Calculated properties

Formula & Symmetry & Theory & Calculated E$_{gap}$ [eV] \\
\hline
Ti$_{2}$LiSn & Cmmm, no. 65 & HSE06 hybrid DFT & 0.0 \\